{"compound": "2H-SnS2", "space_group": "P-3m1", "system": "-1% isotropic strain within the (0001) plane", "method": "PBE+D3(BJ)", "remark": "doubtful", "ε⊥ (normal to the (0001) plane) [%]": 1.055}